First-principles data

ordered HfS1.5Se0.5 (P3m1), vanadium replacing Hf (site 4 of 4), 1 in 12
functional: r2SCAN+D3(BJ)
remark: doubtful: the moment doesn't fit the electron count, so bands are partly filled on this k-mesh
theoretical widest band gap in the vicinity of the Fermi level: 0.218 eV
theoretical HOMO-LUMO energy gap ΔE_HL: 0.000 eV

K2LaO6At(110) (Fm-3m), 6.1 Å film
functional: HSE06 hybrid DFT
electron affinity: 3.78 eV

InSnSe3 (P-31m), ultrathin sheet, 1 layer
functional: mBEEF
theoretical E_g^dir: 1.484 eV

TiPtSe3Te (P3m1), Rh replacing Pt, 1 in 4
functional: HSE06+D3(BJ)
DOS within ~0.4 eV of E_F: 0.299 states/eV per atom

ordered In0.5Al0.5P0.5Sb0.5 (R3m)
functional: r2SCAN+rVV10
average volume per atom: 27.0 A^3/atom

ZrTi2V6Mn3 (Immm)
functional: mBEEF
heat of formation: -0.03 eV atom⁻¹

CsAgAu2Se2 (C2/m), neutral Au-on-Ag antisite, 36-atom cell, from the pure elements
functional: MS-PBEl
remark: doubtful: it includes the strain energy of another functional's geometry
formation energy: 0.10 eV

In5Al3Sb8 (Pm), neutral In vacancy (site 3 of 5), 32-atom cell
functional: r2SCAN+rVV10
theoretical widest band gap in the vicinity of the Fermi level: 0.650 eV
theoretical HOMO-LUMO energy gap ΔE_HL: 0.000 eV

ordered CaNbSn0.5Ge0.5 (Cmcm)
functional: SCAN
remark: doubtful: it includes the strain energy of another functional's geometry
heat of formation: -0.42 eV atom⁻¹

c-boron nitride, P replacing N, 1 in 27
functional: HSE06@PBE
theoretical widest band gap in the vicinity of the Fermi level: 4.937 eV
theoretical HOMO-LUMO energy gap ΔE_HL: 4.937 eV
experimental value: undoped BN (cubic, F-43m): band gap = 6.0 eV

Ga2Al2Te5Se (P1)
functional: HSE06 hybrid DFT
theoretical bandgap energy: 1.47 eV

Ti3AuN2 (P63/mmc), neutral Ti-on-Au antisite defect, 48-atom cell, from the pure elements
functional: DFT (PBEsol)
formation energy: 0.18 eV

In6NPAs4 (Pm), Te replacing As (site 2 of 4), 1 in 8
functional: r2SCAN meta-GGA
energy of substitution: 0.18 eV

SrCu7O12 (Im-3)
functional: r2SCAN+rVV10
DOS within ~0.4 eV of E_F: 0.425 states/eV per atom

Ga2Al9InP6Sb6 (P1), close pair
functional: HSE06 hybrid DFT
remark: doubtful: the reference from which the result counts may be unsound
binding energy E_b of the defect pair (negative for attraction): 0.036 eV

Ti3VMn4 (P4/mmm)
functional: DFT (PBEsol)
remark: doubtful: the average over energy may be far from the value at the Fermi level itself, and can even change the other way
DOS within ~0.4 eV of E_F: 1.004 states/eV per atom

RbGaSbH(11-20) (P3m1), 8.7 Å film
functional: N12
electron affinity: 2.24 eV

KScSe2(11-20) (R3m), 9.8 Å film
functional: mBEEF
electron affinity: 2.77 eV

Sc2Ru3Al(100) (Cmmm), 6.5 Å film
functional: DFT (PBEsol)
surface energy γ: 2.27 J m-2

Ca2MnAlO5 (Cm)
functional: DFT (PBEsol)
DOS within ~0.4 eV of E_F: 0.090 states/eV per atom
spin polarisation of the electronic states near the Fermi level: 75.67 %
maximum site-projected spin moment: 3.307 Bohr magnetons

GaAlSe3(11-20) (R3c), 12.9 Å film
functional: DFT-LDA
remark: doubtful: the cells may differ in a second way, such as a distortion that only some of them made, so their differences needn't come from the stated change
VBM depth below vacuum: 6.25 eV

Rh3Cu3S8 (R-3m), neutral S-site vacancy (next to 2 Cu and 2 Rh), 28-atom cell
functional: DFT (PBEsol)
DOS within ~0.4 eV of E_F: 0.553 states/eV per atom

KCl3 (P-1), I substituting for Cl (4-fold site), 1 in 24
functional: r2SCAN meta-GGA
energy of substitution: -0.40 eV

Hf2MnRh(110) (Fm-3m), 9.0 Å film
functional: HSE06 hybrid DFT
net spin moment: 0.39 μB/atom

ordered HfSnS3.5Se0.5 (P3m1), neutral Sn-site vacancy (next to 3 S and 3 Se), 36-atom cell
functional: r2SCAN+D3(BJ)
mean outward relaxation of the nearest neighbours around the defect: -0.221 Å
greatest distance moved by any host atom: 0.963 Å

Ca2Rh (I4/mcm)
functional: optB86b-vdW
remark: doubtful: it includes the strain energy of another functional's geometry
heat of formation: -0.35 eV atom⁻¹

TiFe4Au (F-43m), Mn replacing Ti, 1 in 4
functional: MS-B86bl
remark: doubtful
DOS within ~0.4 eV of E_F: 0.781 states/eV per atom
spin polarisation of the electronic states near the Fermi level: -41.96 %
net μ_spin per cell: 40.8 Bohr magnetons
maximum site-projected spin moment: 3.889 Bohr magnetons

Mg2Pd3Cu3 (Pmmm)
functional: r2SCAN meta-GGA
DOS within ~0.4 eV of E_F: 0.236 states/eV per atom

Nb9Pd25Au2 (Immm), middle pair
functional: r2SCAN meta-GGA
DOS within ~0.4 eV of E_F: 0.493 states/eV per atom
binding energy E_b of the defect pair (negative for attraction): -0.009 eV

ordered Hf0.5Zr0.5Ni2 (F-43m), neutral Ni-site vacancy, 24-atom cell, from the pure elements
functional: MS-B86bl
remark: doubtful: it includes the strain energy of another functional's geometry
formation energy: 2.70 eV

CdI2-type SiS2 (P-3m1), sheet, 1 layer
functional: DFT-LDA
VBM depth below vacuum: 6.54 eV

LiCaBi (Pnma), (100) surface, 11.5 Å film
functional: HSE12s
VBM depth below vacuum: 3.71 eV